{"formula": "bare Cu(111) vs. a-SiO2 (4.1 OH/nm²)", "case": "initial uptake of (diisopropylamino)silane after the inhibitor butanethiol (100 Pa; a layer with a one-molecule gap in each cell wherever it stays), partial pressure of the precursor: 10 Pa", "xc": "transition-state theory on optB88-vdW//r2SCAN+rVV10 (no better than guessing on published processes)", "remark": "r2SCAN+rVV10 missed its lab check on sticking probabilities; first steps on ideal surfaces, not a film's selectivity; one patch of a glass that a learned potential made; the reference surface relaxed to a lower form; the slab has a lower form; this approach missed its lab check on selectivity; uptake on Cu(111) may be too high", "log10 of the Cu(111)/SiO2 uptake rate ratio at 150 °C": -27.1, "log10 of the Cu(111)/SiO2 uptake rate ratio at 250 °C": -23.0}